DFT results

EuRuO4 in Pbcn; r2SCAN shifted to the HSE06 gap; calculated absorption onset relative to the band gap: 0.00 eV; direct absorption onset at α = 10 μm⁻¹: 2.52 eV; optical absorption coefficient for vertical transitions at a wavelength of 589 nm: 0.00 per μm; theoretical maximum power conversion efficiency of a 0.5 μm thick solar cell from direct absorption: 12.2 %